DFT (r2SCAN) predicts that Al5P2AsBi2 (C2) has a lowest optical-branch frequency at the BZ center (negative for an imaginary mode) of 74.27 cm-1, an average high-frequency dielectric constant of 10.20 and a long-wavelength refractive index n∞ averaged over polarisation directions of 3.194.